Calculated properties

Compound  Space group  Case  Method  Remark  Core-level Mo 3d binding-energy shift (relative to the perfect crystal) [eV]
2H-MoS2  P63/mmc  C on S's site next to W on Mo's site, 2H polytype, at the measured lattice, charge 0, atom: Mo with 1 C at 2.02 Å and 5 S at 2.41 to 2.44 Å, 2.0 Å from the defect  HSE06 ΔSCF on r2SCAN geometries  such values missed their lab check, which had only other elements  -0.16